Calculated properties

We ran HSE06 hybrid DFT on tetragonal La2MgO4 in P4_2/ncm and found that its calculated minimum vertical gap between the valence and conduction bands is 4.64 eV and its calculated band-gap energy (incl. SOC) is 4.58 eV.